Simulation summary

| crystal | space group | system | method | remark | result |
|---|---|---|---|---|---|
| intermetallic Rh2Pt | No. 164 | - | r2SCAN meta-GGA | - | ΔE_f -0.01 eV per atom |
| CaMg3Cu2 | P6/mmm | - | r2SCAN meta-GGA | - | ΔE_f -0.04 eV per atom |
| CsLuTe2 | P63/mmc | - | r²SCAN+rVV10 | - | electron effective mass m_n* (density of states) 1.1 mₑ; conduction-band effective DOS at 300 K 2.9e+19 per cm³; energy separation to the next conduction band 0.21 eV; hole effective mass 0.61 mₑ; hole DOS effective mass 2.3 mₑ; VB effective density of states at 300 K 8.7e+19 per cm³ |
| magnesium rhodium ruthenium oxide MgRh2RuO6 | No. 146 | - | r2SCAN meta-GGA | - | second-order elastic constant C11 307 GPa; second-order elastic constant C12 168 GPa; second-order elastic constant C13 177 GPa; second-order elastic constant C33 279 GPa; second-order elastic constant C44 127 GPa; second-order elastic constant C14 -15.7 GPa |
| intermetallic Fe3Pd8 | No. 12 | - | r2SCAN meta-GGA | - | second-order elastic constant C46 3.6 GPa |
| intermetallic AgGaSn | No. 129 | - | r2SCAN meta-GGA | - | spectral width of the hyperbolic regime 0.00 eV; absorptive part ε_2 of the interband dielectric function averaged from 800 to 2500 nm 64 |
| intermetallic V5W2Cr2 | No. 2 | - | r2SCAN meta-GGA | - | d(log moment)/d(log volume) 6.20; modulus of hydrostatic compression 168 GPa |
| Sr3SnSe4 | Pmm2 | 119Sn Mössbauer spectrum | r²SCAN+rVV10 | - | isomer shift at Sn nuclei (CaSnO3 or SnO2 standard) 3.71 mm/s; quadrupole splitting (QS) at the Sn site -0.49 mm/s; electric field gradient V_zz at Sn 5.84 ×10²¹ V/m²; tin electric field gradient (EFG) asymmetry parameter 0.35 |
| intermetallic Sc6Ru5Sn | No. 71 | - | r2SCAN meta-GGA | - | volume per atom 17.1 Å³ per atom |
| TeSe | Pmmn | - | r²SCAN+rVV10 | - | average Bader charge of Te 0.34 e; average Bader charge of Se -0.34 e |
| lanthanum rhodium germanide La5Rh2Ge5 | No. 12 | - | r2SCAN meta-GGA | - | electric field gradient V_zz at Rh 13.3 ×10²¹ V/m²; rhodium electric field gradient (EFG) asymmetry parameter 0.23 |
| intermetallic YScMgRu | No. 99 | - | r2SCAN meta-GGA | - | absorptive part ε_2 of the interband dielectric function averaged from 800 to 2500 nm 32 |
| Br4 Cs2 I2 Pt1 | No. 139 | - | HSE06 hybrid DFT | - | calculated smallest direct band-gap energy E_g,dir 1.59 eV; calculated band-gap energy (incl. SOC) 1.24 eV; calculated spin-orbit-corrected direct band-gap energy 1.59 eV |
| Br2 H1 U1 | No. 194 | - | r²SCAN+rVV10 | - | in-plane (ab) electron effective mass 6.9 mₑ; effective mass of electrons along the crystallographic c axis 16 mₑ |
| C15H18BrNO3 | P21 | - | r²SCAN+rVV10 | - | ΔE_f -0.15 eV per atom |
| Br3 Ge1 H3 S1 | No. 7 | - | r²SCAN+rVV10 shifted to the HSE06 gap | - | refractive index along the b axis at 589 nm 2.39; RI at 589 nm (13° from the c axis) 2.52; real part of the refractive index at 589 nm with the electric field 14° off the a axis 2.69 |
| LiSmGe | P-62m | - | r2SCAN meta-GGA | - | optical reflectivity R at 450 nm 51 %; optical reflectivity R at 550 nm 50 %; optical reflectivity R at 633 nm 50 %; optical reflectivity R at 650 nm 50 % |
| intermetallic Au5Zn6 | No. 71 | - | r2SCAN meta-GGA | - | ΔE_f -0.21 eV per atom |
| La2Pd2Zn3 | C2/m | - | r2SCAN meta-GGA | - | plasma energy ħω_p 3.50 eV; r.m.s. Fermi speed 4.41 ×10⁵ m/s; ρλ 19.4 ×10⁻¹⁶ Ω m²; minimum unscreened plasma frequency 2.55 eV; maximum plasma frequency 4.12 eV; product of resistivity and electron mean free path along the most favourable axis 15.3 ×10⁻¹⁶ Ω m² |
| francium rubidium sodium antimonide FrRbNaSb | No. 164 | - | r²SCAN+rVV10 shifted to the HSE06 gap | - | ordinary refractive index at 589 nm 2.61; refractive index at 589 nm for light polarized along c 2.92 |
| I1 Lu1 O4 | No. 29 | - | r²SCAN+rVV10 | - | calculated spin-orbit-corrected direct band-gap energy 2.70 eV |
| weberite-type Na2Te2O7 | - | - | r2SCAN meta-GGA | - | second-order elastic constant C44 89.9 GPa; second-order elastic constant C55 70.4 GPa; second-order elastic constant C66 96.4 GPa |
| strontium tungsten nitride Sr3WN4 | No. 61 | - | r2SCAN meta-GGA | - | 5d orbital population per W atom (occupied states) 3.6; band center ε_5d − E_VBM of occupied W states -2.98 eV; 2p orbital population per N atom (occupied states) 4.4; band center ε_2p − E_VBM of occupied N states -1.58 eV |
| iron titanium fluoride FeTiF6 | No. 71 | - | r²SCAN+U | - | volume per atom 15.2 Å³ per atom |
| iron vanadium oxide FeV2O5 | No. 63 | - | r²SCAN+U shifted to the HSE06 gap | - | long-wavelength limit of the optical refractive index n_∞ 2.65; electronic contribution to the dielectric constant 7.03; long-wavelength Δn 0.665; birefringence at 589 nm 2.280; direct absorption onset at α = 1 μm⁻¹ 1.56 eV; calculated optical absorption onset relative to E_g 0.17 eV |
| intermetallic LiNbCoGa | No. 216 | - | r2SCAN meta-GGA | - | E above hull 0.0 meV atom⁻¹; E_coh per atom 4.20 eV per atom; calculated density 7.45 g cm⁻³ |
| Mg2Mn3O7 | P-1 | - | HSE06 hybrid DFT | - | maximum absolute local magnetic moment on Mn (atomic-sphere integration) 3.26 Bohr magnetons |
| intermetallic CeY2Cu2Al7 | No. 166 | - | r2SCAN meta-GGA | - | volume per atom 18.6 Å³ per atom |
| TiZn4 | Imma | - | r2SCAN meta-GGA | metallic, and in good metals electrons carry most of the heat | Pugh ratio (K/G) 2.18; longitudinal wave velocity 4.95 km s⁻¹; transverse wave speed c_T 2.64 km s⁻¹; average speed of sound 2.95 km s⁻¹; θ_Debye 360 K; κ_ph,min 0.95 W m-1 K-1 |
| C8H6S2 | P21/c | - | HSE06 hybrid DFT | - | calculated bandgap 3.21 eV |
| gadolinium aluminum germanide Gd2AlGe2 | No. 15 | - | r2SCAN meta-GGA | - | total magnetic moment per atom 2.98 μB/atom |
| lanthanum nickel antimonide La6NiSb2 | No. 189 | - | r²SCAN+rVV10 | metallic, and in good metals electrons carry most of the heat | Pugh ratio (K/G) 2.16; longitudinal wave velocity 3.29 km s⁻¹; transverse wave speed c_T 1.76 km s⁻¹; average speed of sound 1.97 km s⁻¹; θ_Debye 187 K; κ_ph,min 0.39 W m-1 K-1 |